DFT (r2SCAN) gives a Zn atom (bonded to 4 O; 3.28 Å from the defect) at an O vacancy holding one H (charge -1; as H on metal; the missing O was bonded to 4 Zn; nearest metals Zn at 1.8 Å, Zn at 1.9 Å, Zn at 2.1 Å, Zn at 2.7 Å and Zn at 3.1 Å) in amorphous In-Zn oxide (In:Zn = 1:5) (remark: not checked against measurements; a learned potential made the glass; it may ionize in a larger cell; metals trap two of the electrons, and in HSE06 such forms are almost never as stable as charge +1; without the cell's charged background, about 0.2 eV higher per unit of positive charge; with the core hole its sign may differ) an initial-state zinc 1s core-electron binding energy minus its mean value in the film without defects of -0.16 eV and an initial-state chemical shift of the Zn 1s XPS binding energy from the same atom's defect-free value of 0.08 eV.
DFT (r2SCAN) gives an O atom (neighbours Zn at 2.09 Å (which has 4 O), In at 2.11 Å (5 O), In at 2.19 Å (6 O), In at 2.22 Å (5 O); 2.65 Å from the defect) at an O vacancy (charge 0; the missing O was bonded to 2 In and 1 Ga; nearest metals Ga at 1.7 Å, In at 2.0 Å, In at 2.5 Å, Zn at 2.9 Å and In at 3.0 Å) in a-InGaZnO4 model prepared by cooling at 270 K/ps (remark: such values missed their lab check; a learned potential made the glass; the sign means little, as η is near 1) a C_Q (e²qQ/h) of ¹⁷O of 2.43 MHz and an asymmetry ηQ of the quadrupole coupling tensor of 0.95.
one-shot HSE06 on r²SCAN+rVV10 orbitals and geometries predicts that a freestanding Hf0.5Zr0.5O2 membrane with (100) faces and 6 cation layers, derived from the polar oIII polymorph (Pca2_1) (polar axis: c, ordering: alternate Hf and Zr planes, adsorbate loading per face: 2 NH3 per 26 Å²) (remark: not checked against measurements; the lowest empty level may be a vacuum state; sensitive to the arrangement of H; the k-mesh can miss a band edge) has an electron affinity χ of the positively poled surface of 0.58 eV, a P− surface electron affinity of 1.30 eV and a calculated bandgap energy (counting any surface states) of 3.69 eV.
r²SCAN+rVV10 predicts that w-AlN:Dy with Dy at 16.7% of cation sites (fully relaxed, one Al40Dy8N48 SQS, lowest unconstrained polarization switching pathway found for 48 f.u.) (remark: 4f levels left out) has a transition-state cell volume normalised by the number of cation sites of 23.19 Å3, an axial ratio c/a at the transition state of 1.581 and a calculated bandgap energy (at the transition state) of 3.49 eV.
r²SCAN ΔSCF on r²SCAN+rVV10 geometries predicts that a C atom (bonded to H, 2 C and Ti; one of 5 alike) of gaseous (cyclopentadienyl)tris(dimethylamido)titanium (TiCp(NMe2)3) (isolated molecule) has a C 1s ionization potential (IP, relative to vacuum, aligned to one experimental line) of 289.74 eV, a C 1s core-level shift with respect to C bound to 4 H atoms in gaseous CH4 of -1.10 eV, an initial-state component of the C 1s binding energy shift with respect to C coordinated by 4 H atoms in gaseous CH4 of 0.65 eV and a final-state contribution to the C 1s core-level shift relative to C bonded to 4 H in gas-phase CH4 of -1.75 eV.
r²SCAN-D4//ωB97X-D3(BJ) predicts that the entrance-channel complex of the gas-phase SiBr4 + N2H4 → SiBr3NHNH2 + HBr protolysis (2S+1 = 1) (remark: not checked against measurements) has an enthalpy relative to the separated reactants at 298 K of -32.6 kJ mol⁻¹.
ωB97X-D3(BJ) gives gaseous Hf(SH)⁻ (singlet, rearranged, anion of: (sulfanyl)hafnium) a Hf–S separation of 2.242 Å.
RPBE//rev-vdW-DF2 gives Ir(EtCp)(cod) adsorbed on Ir(111) precovered with 5.6 NH per nm² (1.61 nm² cell, cod: 1,5-cyclooctadiene) (remark: the same calculation in rev-vdW-DF2 missed its lab check on clean surfaces; the layer has a lower arrangement that the search missed; the search may have missed a lower arrangement of the layer) an adsorption energy (negative values indicate binding) of 0.46 eV.
HSE06-D3(BJ) on r²SCAN+rVV10 geometries predicts that an antiparallel bilayer of Bi2Se3 on InSe sliding from AbbA BaCbA to AbbA CbAcB stacking (sites lettered from the bottom, anions in capitals, strained to a common lattice) (remark: not checked against measurements; rough at this method's coarser settings) has a shift in the vacuum electrostatic potential step, Δ(V_above − V_below) of -12.4 mV and a switchable vertical polarization in 2D (half the absolute difference in areal dipole density between the two states) of 0.055 pC/m.
r²SCAN+rVV10//rev-vdW-DF2 gives the reaction Co(acac)2(g) + 2 SiH3N(CH3)2(g) → CoSi2(s) + 2 CH3NCH2(g) + 3 C2H2(g) + 4 CO(g) + 8 H2(g) (acac: acetylacetonate) (remark: this method missed its lab check, putting depositions too far uphill) a reaction energy (electronic) of 16.28 eV, a reaction Gibbs energy at 200 °C with all gaseous species at partial pressures of 1 bar of 5.11 eV, a reaction Gibbs energy at 300 °C with all gaseous species at partial pressures of 1 bar of 3.18 eV and a reaction Gibbs energy at 400 °C with all gaseous species at partial pressures of 1 bar of 1.22 eV.
ωB97M-V//r²SCAN+rVV10 with a CCSD(T) cluster correction predicts that the reaction SiH2Cl* + H* → SiH2* + HCl(g) (elimination from an adsorbed fragment; the group's Cl leaves with the other site's H, and its Si atom bonds to that site) at two neighbouring rebonded atoms at a step's foot (Si-SiH2Cl and Si-H) on otherwise H-passivated Si(001)-2×1 surface with rebonded SB steps (surface cell area 4.73 nm²) (remark: not checked against measurements) has a ΔE_rxn (separated products) of 2.18 eV, an energy of reaction to the adsorbed products (desorption not included) of 1.97 eV and a product desorption energy of 0.21 eV.
DFT (r2SCAN) gives an O atom (bonded to 1 In and 2 Ga; 3.86 Å from the defect) at interstitial H (charge +1; as a hydroxyl; nearest metals Ga at 2.3 Å, Zn at 2.4 Å, Zn at 2.7 Å, Zn at 2.7 Å and Ga at 3.2 Å) in non-crystalline In–Ga–Zn oxide with [In]:[Ga]:[Zn] = 1:3:2 (remark: such values missed their lab check; a learned potential made the glass) a C_Q (e²qQ/h) of ¹⁷O of -2.70 MHz and an asymmetry ηQ of the quadrupole coupling tensor of 0.69.
DFT (r2SCAN) gives interstitial Cl in rhombohedral BaTiO3 in R3m (remark: this charge state isn't settled) a distance between Cl and its nearest neighbor O in the +4 charge state of 1.82 Å.
ωB97X-D3(BJ) gives gaseous AlMe2(CH2tBu)⁺ (doublet, cation of: dimethyl(neopentyl)aluminium) a charge on the Al atom from Hirshfeld population analysis (HPA) of 0.63 e, a Hirshfeld charge on each CH3 ligand of -0.08 e, a Hirshfeld charge on the neopentyl ligand of 0.52 e, a Hirshfeld spin population ρ_spin(Al) of 0.13, a Hirshfeld spin density on each methyl ligand of 0.04 and a Hirshfeld spin population on the neopentyl ligand of 0.77.
optB88-vdW//rev-vdW-DF2 predicts that the reaction Ru(cymene)(chd)* → Ru(cyclo[C(CH(CH3)2)CHCHC(CH2)CHCH])(chd)* + H* on Ru(0001) precovered with 10.1 H per nm² (1.59 nm² cell, chd: 1,3-cyclohexadiene, cymene: p-cymene) (remark: the same calculation in rev-vdW-DF2 missed its lab check on clean surfaces' barriers; the search may have missed a lower arrangement of the layer; any barrier to entering the layer is left out) has a transition-state energy relative to the gas-phase reactant of -0.96 eV.
PBE0-D3(BJ)//ωB97X-D3(BJ) gives dissociative electron attachment to gas-phase HfCl2(NH2) yielding HfCl(NH2)⁻ + Cl (remark: not checked against measurements) a thermochemical threshold at 0 K of 4.60 eV.